DFT results

| Compound | Symmetry | Theory | Result |
|---|---|---|---|
| Mo4Pd4Ti3V | #107 | HSE12s | mean density of states in a window of roughly ±0.4 eV centred on EF 0.496 states/eV per atom |
| Ti2MoAl3 | Cmmm | DFT-PBEsol | volume 15.4 Å^3/atom |